Computed values

We ran r2SCAN+rVV10 on Pt adsorbed on free-standing single-layer 2H-MoS$_{2}$ (remark: not checked against measurements) and found that its ΔH$_{f}$(q = 0) vs fcc Pt is 2.99 eV. When W substituting for S beside an empty S site in the other S sublayer of an unsupported 2H-WS$_{2}$ monolayer is calculated with DFT-HSE06 (remark: not checked against measurements), the energy of formation of the charge-neutral defect, using elemental bcc W and α-phase S as references is 9.74 eV, the E$_{form}$ of the neutral defect, W-rich is 6.99 eV and the E$_{form}$ of the neutral defect, S-rich is 12.48 eV.